{"formula": "SrBaSi₃", "sg": "Amm2", "xc": "r²SCAN", "atomic volume [Å³ per atom]": 26.2}
{"formula": "In₃Ir", "sg": "Cmcm", "xc": "PBEsol", "DOS within ~0.2 eV of E_F [states/eV per atom]": 0.385, "shear modulus (VRH average) [GPa]": 31.61, "polycrystalline Young's modulus (Hill) [GPa]": 86.00, "isotropic Poisson ratio (VRH)": 0.360, "longitudinal acoustic velocity (polycrystalline average) [km s⁻¹]": 3.649, "S-wave velocity of the polycrystalline material [km s⁻¹]": 1.705}
{"formula": "rocksalt HfC", "case": "substitutional Pd impurity at the Hf site, x_Pd = 6.25%", "xc": "PBEsol", "DOS within ~0.4 eV of E_F [states/eV per atom]": 0.164}
{"formula": "Al₄AgLaGe₂", "sg": "R3̄m", "xc": "PET-OMat-S (machine-learned potential)", "E_form [eV per atom]": -0.30}
{"formula": "LaScO3", "sg": "P-6m2", "case": "(11-20) surface, 14.8 Å film", "xc": "HISS", "EA [eV]": 3.86}
{"formula": "Al₃InP₂As₂", "sg": "R3m", "case": "(112̄0) surface plane, thickness t = 4.0 Å", "xc": "HSE06", "ionisation energy [eV]": 6.19}
{"formula": "PbCsCl₂Br", "sg": "P4/mbm", "xc": "HSE06", "a [Å]": 7.872, "unit-cell parameter c [Å]": 6.050, "density ρ [g/cm³]": 4.348, "nearest-neighbor distance averaged over all atoms [Å]": 3.063, "shortest nearest-neighbor distance [Å]": 2.876}
{"formula": "ZnCsAs", "sg": "P6̄m2", "case": "(112̄0) surface plane, thickness t = 6.3 Å", "xc": "HISS+SOC", "ionisation energy [eV]": 3.93}
{"formula": "GaInS₂Se", "sg": "Cm", "case": "(010) surface plane, thickness t = 3.8 Å", "xc": "LDA", "remark": "doubtful: it includes the strain energy of another functional's geometry", "surface energy σ [J m-2]": 0.42}
{"formula": "Au₂Ni₂Y₃", "sg": "P1̄", "xc": "PBEsol", "atomic volume [Å³ per atom]": 20.4}
{"formula": "SnAlTi₂", "sg": "P4/mmm", "case": "neutral Xe interstitial, 32-atom cell, chemical potentials of the pure elements", "xc": "PBEsol", "defect formation energy [eV]": 8.18}
{"formula": "GaCu₂Zr", "sg": "Fm3̄m", "case": "substitutional Hg impurity at the Ga site, substituted fraction x = 1/8", "xc": "r²SCAN", "a [Å]": 6.201, "mean distance between the dopant and its 8 nearest neighbours [Å]": 2.737, "relative change in volume per atom [%]": 1.001}
{"formula": "HgCd₃Se₂Te₂", "sg": "Pm", "case": "neutral Se vacancy (next to 3 Cd and 1 Hg), periodic cell with 32 atoms", "xc": "HSE06", "computed widest band gap in the vicinity of the Fermi level [eV]": 1.260, "computed E_LUMO − E_HOMO [eV]": 1.260}
{"formula": "Ga₇N₃Sb₃As", "sg": "P1", "xc": "HSE06", "E_form [eV per atom]": -0.10}
{"formula": "PbCoRuO₆", "sg": "P312", "case": "neutral He interstitial, periodic cell with 27 atoms", "xc": "r²SCAN", "DOS within ~0.4 eV of E_F [states/eV per atom]": 0.350, "spin polarization near the Fermi level [%]": 60.38, "total magnetic moment per cell [μ_B]": 3.436, "largest atomic spin magnetic moment [μ_B]": 0.948}
{"formula": "AuSn4Sb3", "sg": "Pmn21", "case": "Ga substituting for Sn (site 1 of 3), 1 in 16", "xc": "r2SCAN+SOC", "remark": "doubtful: it includes the strain energy of another functional's geometry", "energy of substitution [eV]": -0.15}
{"formula": "Ag₈Pt", "sg": "I4/mmm", "case": "(001) surface plane, thickness t = 4.0 Å", "xc": "HISS", "remark": "doubtful: it includes the strain energy of another functional's geometry", "surface energy σ [J m-2]": 1.00}
{"formula": "TiScLa₂O₆", "sg": "P2₁/c", "case": "(010) surface plane, thickness t = 11.3 Å", "xc": "HSEsol", "remark": "doubtful: this k-mesh is coarse for a metal", "ionisation energy [eV]": 3.68}
{"formula": "CuMgP", "sg": "P6₃mc", "case": "(101̄0) surface plane, thickness t = 3.4 Å", "xc": "PBEsol", "remark": "doubtful", "work function [eV]": 4.18}
{"formula": "Pd3Au12In", "sg": "P4/mmm", "case": "Zn substituting for Pd (site 1 of 2), 1 in 6", "xc": "PBEsol", "energy of substitution [eV]": -0.22}
{"formula": "EuRhSi3", "sg": "I4mm", "case": "(100) surface, 4.2 Å film", "xc": "r²SCAN", "remark": "doubtful: it includes the strain energy of another functional's geometry", "surface energy σ [J m-2]": 1.24}
{"formula": "CoSr₃C₃N₃", "sg": "P6₃/m", "case": "(0001) surface plane, thickness t = 10.7 Å", "xc": "HSE06", "computed band gap [eV]": 0.67}
{"formula": "Cu₄Au", "sg": "I4/m", "case": "(110) surface plane, thickness t = 4.1 Å", "xc": "PBEsol", "DOS within ~0.2 eV of E_F [states/eV per atom]": 0.277}
{"formula": "Fe₂ThGe₂", "sg": "I4/mmm", "case": "substitutional In impurity at the Ge site, substituted fraction x = 1/10", "xc": "r2SCAN+rVV10", "DOS within ~0.4 eV of E_F [states/eV per atom]": 0.718}
{"formula": "Sn₆Co₄Ca", "case": "slab cut parallel to the (001) plane, film thickness ~9 Å, plane indexed on the ordered lattice", "xc": "HSE12s", "computed band gap [eV]": 0.00}
{"formula": "Sr2Cu3S4O", "sg": "Imm2", "xc": "r²SCAN", "E_form [eV per atom]": -1.08}
{"formula": "VTl₂AgCl₆", "case": "slab cut parallel to the (101̄0) plane, thickness ≈ 12 Å, indices referred to the ordered cell, Br substituted for the outermost Cl", "xc": "PBEsol", "magnetic moment per atom [μ_B/atom]": 0.20}
{"formula": "Sn₂In₂Mg₅", "case": "slab cut parallel to the (001) plane, thickness ≈ 12 Å, indices referred to the ordered cell, Cd substituted for the outermost In", "xc": "LDA", "work function [eV]": 3.90}
{"formula": "FeWV₂", "sg": "Fm3̄m", "case": "substitutional Nb impurity at the vanadium site, substituted fraction x = 1/16", "xc": "r2SCAN-L", "remark": "doubtful: it includes the strain energy of another functional's geometry", "energy of substitution [eV]": 0.51}
{"formula": "BaTiO3", "sg": "C2221", "case": "Fe substituting for Ti (site 1 of 2), 1 in 6", "xc": "PBEsol", "energy of substitution [eV]": 6.24}
{"formula": "Ag₂Pd₇", "sg": "P3̄1m", "case": "(101̄1) surface plane, thickness t = 10.6 Å", "xc": "r²SCAN", "nearest-neighbor distance averaged over all atoms [Å]": 2.714, "slab thickness d between the centres of the outermost atoms [Å]": 9.600, "shortest nearest-neighbor distance [Å]": 2.666}
{"formula": "SrGe₂", "sg": "R3̄m", "case": "(112̄0) surface plane, thickness t = 6.2 Å", "xc": "PBEsol", "surface energy σ [J m-2]": 0.65}